W3MoC4 in Amm2; PET-MAD-S 1.6 (machine-learned potential); bulk modulus B 318 GPa
W<sub>2</sub>Ti<sub>2</sub>S<sub>7</sub>Se in P3m1; rVV10 (remark: without LO-TO splitting); highest-frequency Γ mode without LO–TO splitting 397 cm⁻¹
NbWVO<sub>9</sub> in P3m1; PBEsol; average DOS within approximately ±0.4 eV of the Fermi level 0.529 states/eV per atom; spin polarisation near the Fermi level -3.57 %; maximum local spin moment 0.033 Bohr magnetons
Sc<sub>2</sub>In<sub>3</sub>YN<sub>6</sub> in C2/m; HSE06; calculated band gap E<sub>g</sub> 3.06 eV
YZnGa in P6<sub>3</sub>mc, external pressure of 12 GPa; MS2; mean atomic volume 17.5 Å^3/atom
NbRh<sub>5</sub> in Cmmm; r²SCAN; mean atomic volume 14.3 Å^3/atom
ZrW<sub>2</sub>Si<sub>6</sub> in C222; PET-MAD-S 1.6 (machine-learned potential); E<sub>form</sub> -0.28 eV atom⁻¹
Bi2O2Se in I4/mmm; r²SCAN; VRH shear modulus G 26.67 GPa; Young's modulus (Voigt–Reuss–Hill average) 72.58 GPa; C11 167.3 GPa; C12 76.04 GPa; C13 45.46 GPa; C33 128.2 GPa; vs lab value: Young's modulus = 59.9 GPa
Cs<sub>4</sub>BaSr<sub>3</sub>Bi<sub>4</sub> in I-42m, -0.8% (001) biaxial strain; r2SCANh; calculated band gap E<sub>g</sub> 1.50 eV
GeHfO<sub>4</sub> in Cmmm; DD-PBE0; calculated direct gap E<sub>g</sub>,dir 3.762 eV
Al2Ga2As3Sb in Amm2; HSE06; directionally averaged hole effective mass (harmonic mean) 0.187 m_0
WPt<sub>2</sub>Ni in I-4m2; PET-OMat-S (machine-learned potential) (remark: without LO-TO splitting); highest-frequency Γ mode without LO–TO splitting 191 cm⁻¹
KGaO<sub>2</sub> in I-42d; PBEsol; E<sub>form</sub> -1.92 eV atom⁻¹
Fe2GaB2 in P2/m; OFR2; net spin moment 0.56 μ_B/atom
Rb<sub>2</sub>VCl<sub>3</sub>F in Immm, uniaxial strain ε = +1.6% along [001]; PBEsol (remark: not the ground state); net spin moment 0.43 μ_B/atom
TiPtAuAg in I-4m2; r²SCAN; theoretical density 14.14 g/cc; mean nearest-neighbour (NN) spacing 2.819 Å; unit cell dimension a 4.049 Å; unit cell dimension c 7.847 Å; mean bond length between the Ag site and its 12 nearest neighbours 2.834 Å
Nb2Mo3Al in R-3m; PET-OMat-S (machine-learned potential) (remark: without LO-TO splitting); highest-frequency Γ mode without LO–TO splitting 473 cm⁻¹
Ca4ZnCd3Si4 in Imm2; optB88-vdW (remark: doubtful: it includes the strain energy of another functional's geometry); E<sub>form</sub> -0.40 eV atom⁻¹
CoRh<sub>3</sub>O<sub>8</sub> in R-3m; r2SCAN+rVV10; net spin moment 0.17 μ_B/atom
YInSi<sub>2</sub>O<sub>7</sub> in C2; PBEsol; polycrystalline longitudinal elastic wave velocity v<sub>l</sub> 7.072 km s⁻¹; transverse sound velocity v<sub>t</sub> of the polycrystalline aggregate 3.615 km s⁻¹; elastic-constant Debye temperature T<sub>D</sub> 520.0 K
Zn6S5Se in R3m; PBEsol; min. optical phonon freq. at Γ (imag. as negative) 38.50 cm⁻¹; average κ<sub>L</sub> at room temperature 18.67 W m-1 K-1; 300 K lattice thermal conductivity (LTC) transverse to the c axis 20.65 W m-1 K-1; lattice thermal conductivity parallel to c (300 K) 14.71 W m-1 K-1; mean κ<sub>lat</sub> of the monoisotopic crystal at room temperature 19.77 W m-1 K-1
NbSnS<sub>4</sub> in C2/m; optB86b-vdW; average DOS within approximately ±0.4 eV of the Fermi level 0.360 states/eV per atom
Mo<sub>2</sub>PtNi in Pmm2; PBEsol; bulk modulus B 284 GPa
tetragonal perovskite BaPbO<sub>3</sub>, +2% biaxial strain parallel to (100), zero out-of-plane strain; PBEsol (remark: doubtful: the gap is so narrow that the bands may be crossed or inverted); calculated band gap E<sub>g</sub> 0.05 eV